{"formula": "WO3", "sg": "P21/c", "case": "argon interstitial (Ar_i)", "xc": "DD-RSH-CAM", "remark": "this charge state isn't settled", "minimum Ar–O interatomic distance in charge state +1 [angstrom]": 2.46, "minimum Ar–O interatomic distance in charge state 0 [angstrom]": 2.60, "minimum Ar–O interatomic distance in charge state -2 [angstrom]": 2.62}
{"formula": "B-Nb2O5", "sg": "C2/c", "case": "argon interstitial (Ar_i)", "xc": "DD-RSH-CAM", "minimum Ar–O interatomic distance in charge state +4 [angstrom]": 2.54, "minimum Ar–O interatomic distance in charge state 0 [angstrom]": 2.43}